Computed values

| Compound | Symmetry | System | Functional | Remark | Result | lab value |
|---|---|---|---|---|---|---|
| stannite CZGeS | - | sheared by +3% between the [001] and [100] axes | HSE | - | calculated direct band gap 1.671 eV; median photon energy hν for optical transitions 6.378 eV | unstrained Cu2ZnGeS4 (stannite, I-42m): band gap = 2.25 eV (300 K, direct) |
| 3R-Lu₂CCl₂ | - | pressurized to 2 GPa | HSE06+D3 | - | cell volume per atom 19.7 Å³ per atom | - |
| FePt₃Ni₂ | P-1 | ordered variant in C2/m | SevenNet-l3i5 (machine-learned potential) | - | cell volume per atom 13.7 Å³ per atom | - |
| Al4S3Se2Te | Cm | - | SevenNet-l3i5 (machine-learned potential) | doubtful: it includes the strain energy of another functional's geometry | E_form -0.81 eV per atom | - |